First-principles data

AuCu₅Sn₆ (R3̄, rhombohedral), (112̄0)-oriented surface, d_slab = 10.8 Å by vdW-DF-cx → work function 4.29 eV
VCr (Fd3̄m, cubic), (111)-oriented surface, d_slab = 6.6 Å by DFT-r2SCAN → calculated band gap 0.00 eV